Simulation summary

formula, symmetry, method, calculated band gap [eV]
Al2GaN5Tl2, I-4m2, r2SCAN0, 1.5